Calculated properties

[LDA (VWN)] Ti2SeTe3 (P3m1), keeping the Mo2SeTe3 lattice: total density of states (TDOS) at EF = 0.832 states/eV per atom
[SevenNet-0 (machine-learned potential)] Sr6SiGeO2 (Pmma), +2.4% biaxial strain in the (001) plane, other dimensions held: E(ε) − E(0) = 8.220 meV atom⁻¹, mean in-plane stress σ∥ (positive = tensile) = 1.982 GPa
[rev-vdW-DF2] Pt3SSe5 (P3m1), uniaxial [11-20] strain of -1%: density of electronic states g(E) within roughly 0.2 eV on either side of the Fermi level = 0.159 states/eV per atom, E(ε) − E(0) = 0.717 meV atom⁻¹, uniaxial stress σ (positive in tension) = -1.194 GPa
[GGA-PBE] Ba3Mo2O7 (I4/mmm): calculated bandgap = 0.0 eV